Within MACE-MPA-0 (machine-learned potential), V_O (q = 0) in rhombohedral Ca2BiTaO6 [R-3, no. 148] (30-atom cell, from the pure elements) (remark: doubtful: the cells may differ in a second way, such as a distortion that only some of them made, so their differences needn't come from the stated change) is found to have an E_f of 4.33 eV.
A neutral Ge interstitial in Ge7Si [Pm] (64-atom cell, Ge-rich) was studied in TPSS (remark: doubtful: it includes the strain energy of another functional's geometry), where its E_f equals 3.00 eV.
Te_i (q = 0) in monoclinic Mo2S3Te [P2/m, no. 10] (24-atom cell, from the pure elements) was studied in optB86b-vdW (remark: doubtful: it includes the strain energy of another functional's geometry), where its E_f equals 2.38 eV.
A neutral Al-on-Cu antisite in PtNi2CuAl4 [Pmmm] (32-atom cell, from the pure elements) was studied in GGA-PBEsol, where its E_f equals 0.84 eV.
H_i (q = 0) in orthorhombic Ti5Ru6Al [Immm, no. 71] (24-atom cell, from the pure elements) was studied in AM05 (remark: doubtful: it includes the strain energy of another functional's geometry), where its E_f equals -0.01 eV.
Within r²SCAN+D3(BJ), Bi_Sb (q = 0) in rhombohedral Bi2Sb2S3 [R-3m, no. 166] (28-atom cell, from the pure elements) is found to have an E_f of 0.01 eV.
Pd_Y (q = 0) (18-fold site) in trigonal YPd3AuB [P-31m, no. 162] (36-atom cell, from the pure elements) was studied in GGA-PBEsol, where its E_f equals 2.66 eV.
V_Te (q = 0) (site 2 of 8) in trigonal W2MoVTe8 [P3m1, no. 156] (36-atom cell, from the pure elements) was studied in rVV10, where its E_f equals 0.77 eV.